First-principles data

- tetragonal ordered Ga0.125Al0.875P (P-42m), neutral v_{Al} (site 3 of 4), 64 atoms per supercell, pure elements as reference: DFT-PBEsol E_form 5.20 eV
- cubic BaCuSi (P213), (001) slab, 6.5 Å slab: PET-MAD-S 1.6 (machine-learned potential) surface energy per unit area 0.76 J m⁻²